Simulation summary

According to HSE06 ΔSCF on r2SCAN+rVV10 geometries, a surface C atom (bonded to 3 H, and to N of the adsorbate; 2.3 Å above the adsorbate-free surface's top heavy atom) beside reacted Sn(NMe2)4 (split into C7H21N3Sn (with CH3 from the slab, with no bond to the surface) and C2H6N (on Si)) on α-cristobalite-type SiO2(101) with 4.9 CH3/nm² attached to surface silicon atoms (adsorbed at an areal density of 0.61/nm²) (remark: its lab check passed, but had no case like this; other products may be lower) has a C 1s binding energy (referenced to the vacuum level of the adsorbate-free surface, calibrated to one measured line) of 290.98 eV.